Calculated properties

| compound | symmetry | case | theory | remark | result |
|---|---|---|---|---|---|
| α-HgI2 | P42/nmc | +2.4% biaxial strain in the (001) plane, other dimensions held | vdW-DF-cx | doubtful: it relaxed to a cell whose proportions differ from the given one's by over 8% | strain energy 7.163 meV atom⁻¹; average in-plane normal stress (+ tensile, − compressive) 1.187 GPa |
| Fe3Co4Ni2Si3 | P-3m1, no. 164 | (0001) plane strained biaxially by +2% | MACE-MPA-0 (machine-learned potential) | - | strain energy 11.56 meV atom⁻¹; average in-plane normal stress (+ tensile, − compressive) 8.019 GPa |
| ZrSi2O6 | C222, no. 21 | (001) plane strained biaxially by -2.4% | PBEsol | - | strain energy 6.055 meV atom⁻¹; average in-plane normal stress (+ tensile, − compressive) -2.294 GPa |
| ordered Si0.5Ge0.5 | P3m1, no. 156 | +3.6% uniaxial deformation along [11-20] | PBEsol | - | strain energy 11.58 meV atom⁻¹; longitudinal stress in uniaxial tension (+) or compression (−) 4.579 GPa |